Simulation summary

- TaC in Fm-3m, cubic, vacancy-mediated migration of cadmium, substitutional on the Ta site, paired with V_Ta: r2SCAN meta-GGA Q_Bader(Cd), lowest-energy state 0.99 e, magnetic moment of the cadmium atom in the minimum-energy configuration 0 μB, ΔV_rel (ground state) 2.3 Å^3, shortest Cd-C distance in the lowest-energy state 2.32 Å
- CdTe, point defect Br_{Te}, charge +1, atom: Cd with 3 Te at 2.80 Å and 1 Br at 3.02 Å, 3.0 Å from the defect: r2SCAN meta-GGA ground-state Bader charge of Cd 0.65 e, shift in the QTAIM atomic charge of Cd from its value in the defect-free crystal 0.05 e
- Nb in Im-3m, cubic, vacancy-mediated migration of cadmium, substitutional on the Nb site, paired with V_Nb: r2SCAN meta-GGA Q_Bader(Cd), lowest-energy state -0.90 e, magnetic moment of the cadmium atom in the minimum-energy configuration 0 μB, ΔV_rel (ground state) -5.9 Å^3, shortest Cd-Nb distance in the lowest-energy state 2.92 Å